Ti$_{4}$CrCN$_{4}$ [R$\bar{3}$m, No. 166], neutral N on the C site (NC), supercell size: 40 atoms
functional: PBEsol+DMFT
remark: doubtful: differences from other cells or methods may come from unequal k-meshes, smearings or other settings
long-time d-shell moment in the paramagnet (maximum over sites): 2.113 μ_B
largest instantaneous d-electron local moment: 2.567 μ_B

GeTe, Te-site Se (SeTe) in a sheet, 25% Se doping
functional: HSE06
calculated largest spacing between adjacent energy levels near the Fermi level: 2.453 eV
calculated HOMO-LUMO gap: 2.453 eV

intermetallic VPt$_{9}$Pd$_{2}$ [P4/mmm, No. 123], vanadium-site Cr (Cr$_\text{V}$), 1 of 4 replaced
functional: r²SCAN
DOS near E$_{F}$ (about ±0.4 eV): 1.216 states/eV per atom
degree of spin polarisation around E$_{F}$: 15.09 %
maximum local spin moment: 3.189 μ_B

Bi3Se3O [P63/m]
functional: r2SCAN+SOC
remark: doubtful
DOS near E$_{F}$ (about ±0.4 eV): 0.319 states/eV per atom

ordered In$_{0.25}$Al$_{0.75}$Sb [I$\bar{4}$2m, No. 121]
functional: DD-RSH-CAM+SOC
calculated largest spacing between adjacent energy levels near the Fermi level: 1.350 eV
calculated HOMO-LUMO gap: 1.350 eV

Ga$_{3}$N$_{2}$P [I$\bar{4}$m2, No. 119], neutral Ga-site vacancy (VGa) (next to 4 N), supercell size: 30 atoms
functional: r²SCAN
average displacement of first-nearest-neighbor atoms away from the defect site: 0.226 Å
max. displacement of host atoms: 0.232 Å

Rb$_{2}$Co$_{2}$NiS$_{4}$ (rubidium cobalt nickel sulfide) [Fmmm, No. 69], (1 1 0) face, 4.9 Å slab
functional: vdW-DF2
maximum local spin moment: 1.796 μ_B

trirutile NiTa$_{2}$O$_{6}$, (1 0 0) face, 7.1 Å slab
functional: HSE06
electron affinity: 4.7 eV

MoSTe [P3m1], I substituting for S (site 1 of 3), 1 in 12
functional: MS-B86bl
remark: doubtful: it includes the strain energy of another functional's geometry
substitution energy: 1.7 eV

Tl$_{2}$ReCl$_{6}$ (thallium rhenium chloride) [Fm$\bar{3}$m, No. 225], Tl-site Cd (CdTl), 1 of 8 replaced
functional: DD-RSH-CAM
remark: not the ground state; doubtful: the cell's symmetry or starting geometry may have kept it from a lower structure
calculated largest spacing between adjacent energy levels near the Fermi level: 2.062 eV
calculated HOMO-LUMO gap: 2.062 eV

intermetallic InBi [P4$_{2}$/mnm, No. 136]
functional: HSEsol
calculated band gap: 0.0 eV

HfSn2Se6 [P-3m1], neutral Se-on-Sn antisite, 36-atom cell, from the pure elements
functional: r2SCAN+D3(BJ)-ATM
remark: doubtful: it includes the strain energy of another functional's geometry
formation energy: 2.0 eV

KO$_{2}$Cl [Cmcm, No. 63], O-site P (PO), 6.25% P doping
functional: evGW0@r2SCAN
remark: doubtful
calculated largest spacing between adjacent energy levels near the Fermi level: 3.451 eV

ordered Hf$_{0.6}$Ti$_{0.4}$C [Immm, No. 71]
functional: MACE-MPA-0 (machine-learned potential)
bulk modulus B$_{0}$: 253 GPa

intermetallic Zr$_{2}$AuAg [P4/mmm, No. 123], (1 1 0) face, 6.5 Å slab
functional: HSEsol+SOC
DOS near E$_{F}$ (about ±0.2 eV): 0.758 states/eV per atom

intermetallic Ti$_{3}$Mo$_{3}$PtAl [R3, No. 146]
functional: r²SCAN
DOS near E$_{F}$ (about ±0.4 eV): 0.877 states/eV per atom

ScRhCuSi$_{2}$ (scandium rhodium copper silicide) [I$\bar{4}$m2, No. 119], (1 0 0) face, 3.8 Å slab
functional: r²SCAN
work function Φ: 4.4 eV

intermetallic HfFeIrGa [F$\bar{4}$3m, No. 216], (1 1 0) face, 6.5 Å slab
functional: PBEsol+DMFT
long-time d-shell moment in the paramagnet (maximum over sites): 1.931 μ_B
largest instantaneous d-electron local moment: 2.389 μ_B
m*/m$_{band}$: 2.952

GdNbO4 [C2/c], F substituting for O (3-fold site), 1 in 16
functional: r2SCAN50
calculated HOMO-LUMO gap: 4.478 eV
total magnetic moment per cell: 27 μ_B
maximum local spin moment: 6.976 μ_B

C15 ZrMo2 [Fd-3m], neutral Zr vacancy, 24-atom cell
functional: r²SCAN
DOS near E$_{F}$ (about ±0.4 eV): 0.806 states/eV per atom

AuCu [Pm-3m], (110) surface, 10.8 Å film
functional: r²SCAN
work function Φ: 4.9 eV

intermetallic MgLa$_{12}$Al$_{3}$ [P4/mmm, No. 123], neutral Al-site vacancy (VAl) (site 1 of 2), supercell size: 32 atoms
functional: r²SCAN
average displacement of first-nearest-neighbor atoms away from the defect site: 0.041 Å
max. displacement of host atoms: 0.082 Å

AlN (aluminum nitride) [P4$_{2}$/mnm, No. 136]
functional: r²SCAN
calculated band gap: 4.5 eV
measured: AlN (wurtzite, P63mc): band gap 6.2 eV (298 K)

ordered SrTe$_{0.5}$Se$_{2.5}$ [Cmm2, No. 35]
functional: r²SCAN
formation energy from the elements: -1.1 eV atom⁻¹

Na$_{2}$CoSnO$_{4}$ (sodium cobalt tin oxide) [P2/m, No. 10], Sn-site Sb (SbSn), 1 of 4 replaced
functional: HSE06
remark: doubtful: the moment doesn't fit the electron count, so bands are partly filled on this k-mesh
calculated largest spacing between adjacent energy levels near the Fermi level: 2.559 eV
calculated HOMO-LUMO gap: 0.000 eV
total magnetic moment per cell: 12 μ_B
maximum local spin moment: 2.683 μ_B

ordered Mg$_{0.25}$Zn$_{0.75}$O [Pm, No. 6], O-site N (NO) (site 4 of 4), 12.5% N doping
functional: PBEsol
a: 5.179 Å
lattice constant b: 3.262 Å
c-axis length: 5.629 Å
⟨d⟩ from the doped site to its 4 NNs: 1.964 Å
volume change per atom: 0.239 %

intermetallic Ti$_{2}$Rh$_{3}$ [I4/mmm, No. 139], (0 0 1) face, 22.4 Å slab
functional: r²SCAN
E$_{surf}$: 1.7 J/m^2

Hf$_{10}$Ga$_{6}$C (hafnium gallium carbide) [P$\bar{3}$1m, No. 162], (11$\bar{2}$0) face, 7.9 Å slab
functional: r²SCAN
average distance from each atom to its closest neighbor: 2.540 Å
distance between the top and bottom atomic planes of the slab: 7.004 Å
min. internuclear distance: 2.218 Å

ordered PtSSe$_{0.5}$Te$_{0.5}$ [Cm, No. 8], neutral Se on the Te site (SeTe) (site 2 of 2), supercell size: 36 atoms
functional: r²SCAN
remark: doubtful: the average over energy may be far from the value at the Fermi level itself, and can even change the other way
DOS near E$_{F}$ (about ±0.4 eV): 0.162 states/eV per atom

Hf11TiN16 [Pm]
functional: PBEsol
hole effective mass m$_{h}$* harmonically averaged over directions: 0.719 mₑ
ω$_{max}$(Γ) of the simulation cell: 796.7 cm^-1

Mo2STe3 [Pmn21]
functional: rVV10
calculated band gap: 0.5 eV

intermetallic TaW$_{3}$, thin film exposing the (010) face, roughly 9 Å in thickness, a {110} face of the cubic parent, outermost tantalum substituted with niobium
functional: PBEsol
DOS near E$_{F}$ (about ±0.2 eV): 0.669 states/eV per atom